First-principles data

At the OFR2 level, rhombohedral KNbO3 (space group R3m) shows a calculated width of the largest electronic gap close to EF of 2.357 eV and a calculated energy separation between the highest filled and lowest empty states of 2.357 eV.